formula & space group & theory & result \\
\hline
CrOF & Pmmn, #59 & r2SCAN+rVV10 & B$_{0}$ 84 GPa \\
TlCuPSe$_{3}$ (100) & P2$_{1}$/c, #14 & r2SCAN+rVV10 & ionisation energy 5.53 eV \\